Within GGA-PBEsol, rhombohedral TiAl₅ (#167) is found to have a cell volume per atom of 16.0 A^3/atom. orthorhombic SnSi₃ (#59) (under biaxial strain of -2.25% in the (010) plane) was studied in OFR2, where its cell volume per atom equals 22.4 A^3/atom. rhombohedral Li₃AuCl₄ (#160) was studied in r²SCAN+SOC, where its cell volume per atom equals 21.4 A^3/atom. tetragonal ZrAuAg (#107) was studied in GGA-PBEsol, where its cell volume per atom equals 18.3 A^3/atom. Within TM, MgIn2SnN4 (I-42m) is found to have a cell volume per atom of 14.8 A^3/atom. Within rVV10, SnPtS2Se2 (C2/m) is found to have a cell volume per atom of 23.8 A^3/atom. V2Sn (I4/mmm) was studied in r²SCAN, where its cell volume per atom equals 15.7 A^3/atom. Within PET-OMat-S+D3(BJ) (machine-learned potential), rhombohedral Ga₂TeS (#160) (at a pressure of 4 GPa) is found to have a cell volume per atom of 23.3 A^3/atom.